Computed values

Cd8STe7 (Amm2), bromine atom occupying a tellurium lattice site (Br_Te) (site 4 of 4), site fraction 1/14; r²SCAN; lattice constant a 9.229 Å; lattice constant b 9.206 Å; lattice constant c 12.87 Å; mean distance from the doped site to its 4 nearest neighbours 2.944 Å; change in volume per atom 0.750 %
tetragonal perovskite PTO, rhodium atom occupying a lead lattice site (Rh_Pb), site fraction 1/8; r²SCAN; lattice constant a 3.887 Å; lattice constant c 4.313 Å; change in volume per atom -0.015 %
Sc3Cu7Zn2 (R-3m), silver atom occupying a copper lattice site (Ag_Cu) (7-fold site), doped with 14.3% silver; r²SCAN; lattice constant a 5.137 Å; lattice constant c 24.36 Å; mean distance from the doped site to its 7 nearest neighbours 2.588 Å; change in volume per atom 4.145 %
Na2ScAgCl6 (R3); GGA-PBEsol; lattice constant a 6.781 Å; lattice constant c 17.79 Å
Ge4Si11C (Cm); r²SCAN; lattice constant a 16.52 Å; lattice constant b 3.792 Å; lattice constant c 12.59 Å
Sr2Ca6Ir (Fm-3m), palladium atom occupying an iridium lattice site (Pd_Ir), site fraction 1/4; r²SCAN; lattice constant a 11.44 Å; mean distance from the doped site to its 6 nearest neighbours 2.849 Å; change in volume per atom 0.165 %
TaV5C4, slab model of the (100) surface, thickness ≈ 12 Å, indices referred to the ordered cell; GGA-PBEsol; lattice constant a 2.943 Å; lattice constant b 5.888 Å; mean distance to the nearest neighbour 2.004 Å; height between the outermost atoms 10.63 Å
full-Heusler VRu2Ga, iron atom occupying a ruthenium lattice site (Fe_Ru), site fraction 1/16; r²SCAN; lattice constant a 5.958 Å; mean distance from the doped site to its 8 nearest neighbours 2.542 Å; change in volume per atom -0.785 %
Mg3YRhNi7 (R3m), cobalt atom occupying a rhodium lattice site (Co_Rh), site fraction 1/4; r²SCAN; lattice constant a 4.848 Å; lattice constant c 24.28 Å; mean distance from the doped site to its 12 nearest neighbours 2.679 Å; change in volume per atom -0.145 %
RaBiO2I (C2/c), F substituting for O, 1 in 12; HSE; lattice constant a 6.200 Å; lattice constant b 14.80 Å; lattice constant c 5.964 Å; change in volume per atom 1.113 %
In3AlSe6 (Cm); r²SCAN+D3(BJ); lattice constant a 6.875 Å; lattice constant b 3.922 Å; lattice constant c 19.30 Å
PdCu5 (Cmmm), Zn substituting for Pd, 25% Zn; r²SCAN; lattice constant a 3.637 Å; lattice constant b 10.84 Å; lattice constant c 3.651 Å; mean distance from the doped site to its 12 nearest neighbours 2.566 Å; change in volume per atom -0.637 %
RbGaPH (P3m1); HSE; lattice constant a 3.963 Å; lattice constant c 6.341 Å; density 3.603 g/cm³; mean distance to the nearest neighbour 2.094 Å; shortest distance between two atoms 1.640 Å
Sc5Si2Sb (Fmmm), tantalum atom occupying a scandium lattice site (Ta_Sc) (4-fold site), site fraction 1/20; r²SCAN; lattice constant a 10.09 Å; lattice constant b 10.09 Å; lattice constant c 12.91 Å; mean distance from the doped site to its 4 nearest neighbours 2.739 Å; change in volume per atom -1.276 %
ZrTa5Al2C4 (P-3m1), Nb substituting for Ta (site 3 of 3), 1 in 20; r²SCAN; lattice constant a 3.126 Å; lattice constant c 19.23 Å; mean distance from the doped site to its 6 nearest neighbours 2.237 Å; change in volume per atom 0.081 %
LaYBi (I4/mmm); r²SCAN; lattice constant a 4.547 Å; lattice constant c 18.04 Å; density 7.781 g/cm³; mean distance to the nearest neighbour 3.176 Å; shortest distance between two atoms 3.156 Å